Simulation summary

GW (G0W0 from r2SCAN) run on B4 magnesium selenide, (10-10) biaxial strain, ε∥ = +2.4%, ε⊥ = 0 finished: computed lowest direct bandgap = 4.273 eV [experiment: unstrained MgSe (zinc blende, F-43m): band gap 4.05 eV (300 K)]
CAM-B3LYP run on RbLiO2 (P63/mmc) finished: computed lowest direct bandgap = 6.466 eV
LDA run on In3GaTe2SeS (Cm), +6.75% [001]/[010] shear strain finished: computed lowest direct bandgap = 0.304 eV
DD-RSH-CAM run on HgCd5S3Se3 (P3m1) finished: computed lowest direct bandgap = 1.590 eV
HSE06 run on Li4OBrI (I4mm) finished: computed lowest direct bandgap = 5.575 eV
evGW0@r2SCAN run on trizirconium tetranitride (R-3m), (0001) biaxial strain, ε = +0.8% finished: computed lowest direct bandgap = 1.620 eV [experiment: unstrained Zr3N4 (cubic Th3P4 type, I-43d): band gap 1.6 eV (direct; spectroscopy combined with theory, soft X-ray spectroscopy)]
HSE06 run on Al5PBi2Sb2 (R3m), (0001) biaxial strain, ε = -0.8% finished: computed lowest direct bandgap = 0.429 eV
r2SCAN+rVV10 run on Be2Hg2Zn3Te7 (R3m) finished: computed lowest direct bandgap = 0.951 eV